Computed values

Compound  Symmetry  Method  Asymmetry parameter η of the Pb EFG tensor
cubic Cs4 F12 Pb3 Sr1  Im-3m  r2SCAN  0.00